We ran DFT-PBEsol on SiBi3O7 in C2221 and found that its DOS within ~0.4 eV of EF is 0.282 states/eV per atom.

When a titanium-for-tantalum substitution (Ti_Ta) (next to 2 Mo, 2 Ta and 4 W) in Mo2W3Ta3 in Amm2 (1 out of 12) is calculated with DFT-HSE06, the DOS within ~0.4 eV of EF is 0.568 states/eV per atom.

We ran DFT-r2SCAN on Al11Co7Ge in P-1 (distant dopant pair) and found that its DOS within ~0.4 eV of EF is 0.446 states/eV per atom and its defect pairing energy (negative when pairing is favourable) is 0.049 eV.

We ran HSE12 on a germanium-for-arsenic substitution (Ge_As) in ZnAg2AsS4 in I-4 (1 out of 4) (remark: doubtful: the cells may differ in a second way, such as a distortion that only some of them made, so their differences needn't come from the stated change) and found that its DOS within ~0.4 eV of EF is 0.133 states/eV per atom.

When an arsenic-for-gold substitution (As_Au) in fluorite-type In2Au (1 out of 8) is calculated with DFT-HSE06, the DOS within ~0.4 eV of EF is 0.302 states/eV per atom.

We ran r2SCAN+D3(BJ)-ATM on a scandium-for-aluminum substitution (Sc_Al) in Al2Pd in Fm-3m (1 out of 16) and found that its DOS within ~0.4 eV of EF is 0.391 states/eV per atom.

We ran DFT-HSE06 on a rhenium-for-molybdenum substitution (Re_Mo) in PdMoTi2 in P4/mmm (1 out of 8) and found that its DOS within ~0.4 eV of EF is 0.477 states/eV per atom.

We ran DFT-r2SCAN on a manganese-for-cobalt substitution (Mn_Co) (next to 9 Co, 1 Fe and 2 Ni) in Ni2Co7Fe in P-1 (1 out of 21) and found that its DOS within ~0.4 eV of EF is 0.832 states/eV per atom, its spin polarisation near the Fermi level is -68.51 %, its total spin moment per cell is 52.53 μB and its largest atomic spin magnetic moment is 3.471 μB.

We ran DFT-PBEsol on Y4P3Se in I4/mmm and found that its DOS within ~0.4 eV of EF is 0.224 states/eV per atom.

When a hafnium-for-calcium substitution (Hf_Ca) in Ca2Sr5 in C2/m (1 out of 8) is calculated with r2SCAN-L, the DOS within ~0.4 eV of EF is 1.387 states/eV per atom.

We ran DFT-r2SCAN on a neutral B interstitial in CuIn in P63/mmc (24-atom cell) (remark: doubtful) and found that its DOS within ~0.4 eV of EF is 0.321 states/eV per atom.

We ran DFT-r2SCAN on a neutral platinum-on-magnesium antisite defect (Pt_Mg) (site 3 of 3) in Pt6MnMg5 in Immm (simulation box of 24 atoms) and found that its DOS within ~0.4 eV of EF is 0.282 states/eV per atom, its spin polarisation near the Fermi level is 1.96 %, its total spin moment per cell is 9.284 μB and its largest atomic spin magnetic moment is 4.187 μB.

When a neutral gold-on-indium antisite defect (Au_In) (11-fold site) in In6Au4Ba in P-6m2 (simulation box of 33 atoms) is calculated with SOGGA, the DOS within ~0.4 eV of EF is 0.372 states/eV per atom.

We ran vdW-DF3-opt2 on SnV4Ta3 in P4/mmm and found that its DOS within ~0.4 eV of EF is 1.198 states/eV per atom.

We ran DFT-HSE06 on Hf substituting for Ta (next to 4 Ga, 8 Ta and 3 Zr) in ZrTa3Ga2 in Fmm2 (1 in 18) and found that its DOS within ~0.4 eV of EF is 0.364 states/eV per atom.

We ran WC on HfSc4N5 in Immm and found that its DOS within ~0.4 eV of EF is 0.142 states/eV per atom.

We ran DFT-r2SCAN on a neutral niobium monovacancy (V_Nb) in AlNb2 in I4/mcm (simulation box of 24 atoms) and found that its DOS within ~0.4 eV of EF is 0.700 states/eV per atom.

When a gallium-for-titanium substitution (Ga_Ti) in dititanium carbide in I41/amd (1 out of 16) is calculated with DFT-r2SCAN, the DOS within ~0.4 eV of EF is 0.528 states/eV per atom.

We ran HSE12 on Sc3Se in P1 and found that its DOS within ~0.4 eV of EF is 0.731 states/eV per atom.

We ran DFT-HSE06 on a bismuth-for-manganese substitution (Bi_Mn) (next to 6 Te and 1 Ti) in CrTiMn2Te6 in R3 (1 out of 8) and found that its DOS within ~0.4 eV of EF is 0.359 states/eV per atom, its spin polarisation near the Fermi level is 3.02 %, its total spin moment per cell is 6.725 μB and its largest atomic spin magnetic moment is 4.532 μB.

We ran optB88-vdW on a neutral iridium monovacancy (V_Ir) (next to 12 Ir) in AlIr7 in Fm-3m (simulation box of 32 atoms) and found that its DOS within ~0.4 eV of EF is 0.784 states/eV per atom.

When CoRhLaAs2 in P4/nmm is calculated with DFT-HSE06, the DOS within ~0.4 eV of EF is 0.299 states/eV per atom.

We ran HISS on a nickel-for-copper substitution (Ni_Cu) (next to 4 Cu and 8 Rh) in Cu5Rh4 in I4/mmm (1 out of 15) and found that its DOS within ~0.4 eV of EF is 0.586 states/eV per atom.

We ran BLYP on InNiPdMg in F-43m and found that its DOS within ~0.4 eV of EF is 0.531 states/eV per atom, its VRH shear modulus G is 26.99 GPa, its Young's modulus (Voigt–Reuss–Hill average) is 74.27 GPa, its elastic constant C11 is 113.2 GPa, its elastic constant C12 is 93.23 GPa and its elastic constant C44 is 51.18 GPa.